DFT results

Zr10Co9CuSn2Bi8 in P-4 by DFT-r2SCAN -> shear modulus G 70 GPa, modulus of elasticity in tension 178 GPa